Simulation summary

| Crystal | Space group | System | Method | Remark | Result |
|---|---|---|---|---|---|
| Ta2N | P-3m1 | free-standing 0.62 nm diameter [10-10] nanowire, 12 atoms per repeat, as Ta8N4, 300 K, current along the wire | r2SCAN | not checked against measurements; magnetic here, unlike the bulk, perhaps spuriously; another spin state competes | ballistic conductance (Fermi level shifted by -0.2 eV) 1.17 G₀; ballistic conductance (Fermi level shifted by -0.1 eV) 1.31 G₀; ballistic conductance (Fermi level shifted by +0.1 eV) 2.33 G₀; ballistic conductance (Fermi level shifted by +0.2 eV) 2.90 G₀ |
| Al3 Hf1 | I4/mmm | freestanding 0.79-nm-diameter nanowire oriented along the [110] direction, D0_22, 16-atom repeat unit (Al12Hf4), T = 300 K, axial transport | r2SCAN | not checked against measurements; magnetic here, unlike the bulk, perhaps spuriously; another spin state competes; very sensitive to the Fermi level | ballistic conductance (Fermi level shifted by -0.2 eV) 3.99 G₀; ballistic conductance (Fermi level shifted by -0.1 eV) 3.25 G₀; ballistic conductance (Fermi level shifted by +0.1 eV) 2.11 G₀; ballistic conductance (Fermi level shifted by +0.2 eV) 2.32 G₀ |
| cobalt (Co) | Fm-3m | freestanding 0.83-nm-diameter nanowire oriented along the [111] direction, 31 atoms/cell, 300 K, I ∥ wire axis | r2SCAN on rescaled PBEsol geometries | not checked against measurements; a lower magnetic state may have been missed | ballistic conductance 3.74 G₀; ballistic conductance per cross-sectional area 0.524 ×10¹⁵ S/m²; ratio to the bulk's ballistic conductance per area 0.426; ratio to the bulk's conductivity (at the same constant relaxation time) 0.252; share of the ballistic conductance in the majority spin channel 51 % |
| titanium (Ti) | P63/mmc | freestanding 1.02-nm-diameter nanowire oriented along the [10-10] direction, 24 atoms/cell, 300 K, I ∥ wire axis | r2SCAN | not checked against measurements; magnetic here, unlike the bulk, perhaps spuriously; a lower magnetic state may have been missed | ballistic conductance 2.60 G₀; ballistic conductance per cross-sectional area 0.246 ×10¹⁵ S/m²; ratio to the bulk's ballistic conductance per area 0.414; ratio to the bulk's conductivity (at the same constant relaxation time) 0.235; share of the ballistic conductance in the better-conducting spin channel 50 % |
| rhenium (Re) | P63/mmc | freestanding 0.77-nm-diameter nanowire oriented along the [10-10] direction, 15 atoms/cell, 300 K, I ∥ wire axis | RPBE on rescaled r2SCAN geometries | not checked against measurements | ballistic conductance 3.49 G₀; ballistic conductance per cross-sectional area 0.576 ×10¹⁵ S/m²; ratio to the bulk's ballistic conductance per area 0.523; ratio to the bulk's conductivity (at the same constant relaxation time) 0.242 |
| triniobium aluminide (Nb3Al) | Pm-3n | freestanding 0.59-nm-diameter nanowire oriented along the [100] direction, 8-atom Al2Nb6 repeat unit, axial transport at 300 K | r2SCAN | not checked against measurements; magnetic here, unlike the bulk, perhaps spuriously; functionals differ widely on its moments; another spin state competes | ballistic conductance (Fermi level shifted by -0.2 eV) 2.70 G₀; ballistic conductance (Fermi level shifted by -0.1 eV) 3.25 G₀; ballistic conductance (Fermi level shifted by +0.1 eV) 2.56 G₀; ballistic conductance (Fermi level shifted by +0.2 eV) 4.10 G₀ |
| TaN | P-6m2 | free-standing 1.34 nm diameter [0001] nanowire, 38 atoms per repeat, as Ta19N19, 300 K, current along the wire | PBEsol on rescaled r2SCAN geometries | not checked against measurements; a lower magnetic state may have been missed | ballistic conductance 9.15 G₀; ballistic conductance per cross-sectional area 0.504 ×10¹⁵ S/m²; ratio to the bulk's ballistic conductance per area 15.8; ratio to the bulk's conductivity (at the same constant relaxation time) 12.3; share of the ballistic conductance in the majority spin channel 48 % |
| zirconium disilicide (ZrSi2) | Cmcm | freestanding 1.32-nm-diameter nanowire oriented along the [100] direction, 30-atom Zr10Si20 repeat unit, axial transport at 300 K | RPBE on rescaled r2SCAN geometries | not checked against measurements; partly reconstructed from the ideal cut | ballistic conductance (Fermi level shifted by -0.2 eV) 5.75 G₀; ballistic conductance (Fermi level shifted by -0.1 eV) 3.25 G₀; ballistic conductance (Fermi level shifted by +0.1 eV) 4.71 G₀; ballistic conductance (Fermi level shifted by +0.2 eV) 5.65 G₀ |
| Al1 Os1 | Pm-3m | freestanding 0.8-nm-diameter nanowire oriented along the [110] direction, 16-atom Al8Os8 repeat unit, axial transport at 300 K | r2SCAN | not checked against measurements; partly reconstructed from the ideal cut; magnetic here, unlike the bulk, perhaps spuriously; functionals differ widely on its moments; its moments gain little, and may vanish with more k-points | ballistic conductance (Fermi level shifted by -0.2 eV) 4.10 G₀; ballistic conductance (Fermi level shifted by -0.1 eV) 3.50 G₀; ballistic conductance (Fermi level shifted by +0.1 eV) 4.87 G₀; ballistic conductance (Fermi level shifted by +0.2 eV) 4.24 G₀ |
| Al1 Mo3 | Pm-3n | freestanding 0.56-nm-diameter nanowire oriented along the [100] direction, 8-atom Al2Mo6 repeat unit, axial transport at 300 K | PBEsol on rescaled r2SCAN geometries | not checked against measurements | ballistic conductance 4.08 G₀; ballistic conductance per cross-sectional area 1.30 ×10¹⁵ S/m²; ratio to the bulk's ballistic conductance per area 2.34; ratio to the bulk's conductivity (at the same constant relaxation time) 3.21 |
| zirconium trialuminide (Al3Zr) | I4/mmm | freestanding 0.48-nm-diameter nanowire oriented along the [110] direction, D0₂₃ structure, 6 atoms per repeat unit, composition Al4Zr2, 300 K, current along the wire axis | r2SCAN | not checked against measurements; magnetic here, unlike the bulk, perhaps spuriously; a lower magnetic state may have been missed | ballistic conductance (Fermi level shifted by -0.2 eV) 1.44 G₀; ballistic conductance (Fermi level shifted by -0.1 eV) 1.02 G₀; ballistic conductance (Fermi level shifted by +0.1 eV) 1.40 G₀; ballistic conductance (Fermi level shifted by +0.2 eV) 1.77 G₀ |
| Ru2Al3 | I4/mmm | free-standing 0.63 nm diameter [100] nanowire, 7 atoms per repeat, as Al4Ru3, 300 K, current along the wire | RPBE on rescaled r2SCAN geometries | not checked against measurements; its moments gain little, and may vanish with more k-points | ballistic conductance (Fermi level shifted by -0.2 eV) 6.57 G₀; ballistic conductance (Fermi level shifted by -0.1 eV) 5.21 G₀; ballistic conductance (Fermi level shifted by +0.1 eV) 3.11 G₀; ballistic conductance (Fermi level shifted by +0.2 eV) 3.00 G₀ |
| PtSi | Pnma | free-standing 1.17 nm diameter [100] nanowire, 40 atoms per repeat, as Pt20Si20, 300 K, current along the wire | r2SCAN | not checked against measurements; partly reconstructed from the ideal cut | ballistic conductance 4.80 G₀; ballistic conductance per cross-sectional area 0.346 ×10¹⁵ S/m²; ratio to the bulk's ballistic conductance per area 0.758; ratio to the bulk's conductivity (at the same constant relaxation time) 0.319 |
| Al3 Pt2 | P-3m1 | freestanding 0.98-nm-diameter nanowire oriented along the [2-1-10] direction, 20-atom Al12Pt8 repeat unit, axial transport at 300 K | r2SCAN | not checked against measurements; partly reconstructed from the ideal cut | ballistic conductance (Fermi level shifted by -0.2 eV) 6.35 G₀; ballistic conductance (Fermi level shifted by -0.1 eV) 8.55 G₀; ballistic conductance (Fermi level shifted by +0.1 eV) 5.78 G₀; ballistic conductance (Fermi level shifted by +0.2 eV) 5.79 G₀ |
| Ta2Si | I4/mcm | free-standing 0.49 nm diameter [001] nanowire, 6 atoms per repeat, as Ta4Si2, 300 K, current along the wire | PBEsol + non-self-consistent spin-orbit coupling on rescaled r2SCAN geometries | not checked against measurements; very sensitive to the Fermi level; run without spin, though it may be magnetic | ballistic conductance (Fermi level shifted by -0.2 eV) 2.70 G₀; ballistic conductance (Fermi level shifted by -0.1 eV) 2.05 G₀; ballistic conductance (Fermi level shifted by +0.1 eV) 1.58 G₀; ballistic conductance (Fermi level shifted by +0.2 eV) 2.35 G₀ |
| TaSi2 | P6222 | free-standing 0.97 nm diameter [10-10] nanowire, 42 atoms per repeat, as Ta14Si28, 300 K, current along the wire | r2SCAN | not checked against measurements; partly reconstructed from the ideal cut | ballistic conductance (Fermi level shifted by -0.2 eV) 2.88 G₀; ballistic conductance (Fermi level shifted by -0.1 eV) 2.05 G₀; ballistic conductance (Fermi level shifted by +0.1 eV) 3.14 G₀; ballistic conductance (Fermi level shifted by +0.2 eV) 2.36 G₀ |